DFT results

Formula, Space group, Functional, Result
monoclinic La₈Ga₂Sb, "C2/m, monoclinic", r2SCAN meta-GGA, absorption of a small sphere in water (400 to 700 nm) 17 μm²/μm³; absorption of a small sphere in water (700 to 1350 nm) 4.0 μm²/μm³
monoclinic Tl₃Mg₂SbS₆, "C2/m, monoclinic", r2SCAN shifted to the HSE06 gap + SOC, theoretical onset above band gap 0.07 eV; onset of direct absorption at 10 per μm 1.87 eV; direct absorption at 589 nm 11 per μm; efficiency of an ideal solar cell 0.5 μm thick by direct absorption 13.6 %